{"compound": "Cu3YLa2O6", "space_group": "No. 12", "method": "HSE", "YCuO2–LaCuO2 mixing energy (R-3m endmembers as reference) [meV per atom]": 8.839}